Simulation summary

When Ba3Fe2WO9 [P63mc, #186] is calculated with r2SCAN+U, for one domain at 0 K, the magnitude of the longitudinal piezoelectric coefficient d_33 along c is 2.5 pC/N.